DFT results

formula  theory  result
As in a void of the film (site 3, with 1 Ti and 6 Si as neighbours) at a contact of amorphous Ti0.50Si0.50 on Si, wide sample 2  r²SCAN  volume change on adding the dopant 20.9 Å3; energy change remaining after removal of the dopant -0.00043 eV; magnitude of the residual volume change ΔV_res after dopant removal 0.063 Å3
sulfur-substituted Σ5(310) grain boundary in copper (roomy site)  PET-MAD (a learned potential)  per-defect segregation energy -0.527 eV; excess free volume 1.17 Å
Al hopping along O-Si⁴⁺-O at a thick rough Si(001)/SiO2 interface, model C (around 14: Si-O-Si 132° and 160°) at -1.4% strain  HSE06 (VASP, on relaxed structures)  E_f (relative to the atom in c-Si) 1.97 eV; Em 2.27 eV
As jump along Si(0)–Si(III)–O in Si(001)/SiO2 interface model A (entry 5, d(Si–Si) = 2.33 Å, ∠Si–O–Si = 131°)  PET-MAD (a learned potential)  reaction energy of the hop 2.73 eV; Em 2.74 eV
oxygen on Ag(111) at +2% strain  HSE06 (VASP, free layers: 2, k points: 12, layers: 4)  oxygen adsorption energy (θ = 1/4 ML) 0.0559 eV; ΔΦ at 1/4 ML 1.36 eV
Σ = 9 (114) coincidence site lattice boundary in pure copper  PET-MAD (a learned potential)  grain boundary energy 0.685 J/m²; excess free volume 0.160 Å
lead hopping along O-Si⁴⁺-O at the +0.7%-strained Si(001)/SiO2 interface (model A, around site 8, Si-O-Si bond angles of 134° and 125°)  PET-MAD (a learned potential)  E_f (relative to the atom in c-Si) 2.84 eV; reaction energy of the hop -0.818 eV
Ga_i in the a-Ti0.50(Si,Ge)0.50 layer of a contact to Si0.5Ge0.5 (site 1, coordination 1 Ti + 3 Ge + 1 Si, sample 11)  r2SCAN (VASP, relaxed)  bulk-to-site segregation energy -0.0863 eV; change in electron barrier height (ΔΦB,n) -0.0369 eV; volume change on adding the dopant 1.31 Å3
(10-11) grain boundary in ruthenium with carbon occupying interstitial position 1  r2SCAN (our DFT code, on a learned potential's structure)  area-specific resistance 0.6178 fΩ m²
a (10-12) grain boundary in Ru with its tight atom taken out  r²SCAN  per-defect segregation energy -2.11 eV; grain boundary energy 1.65 J/m²; excess free volume 0.324 Å; area-specific resistance 0.4887 fΩ m²
oxygen on a monolayer of Pt on Ru(0001), after 100 L of O2 at 300 K  the mean of r2SCAN and BEEF-vdW  differential O adsorption energy at the final coverage -0.368 eV; mean Ead of atomic oxygen -0.309 eV
N hopping along Si²⁺-O-Si⁴⁺ at a Si(001)/SiO2 interface, model B (across 21: Si-O-Si 150°)  PET-MAD (a learned potential)  reaction energy of the hop -0.140 eV; Em 0.145 eV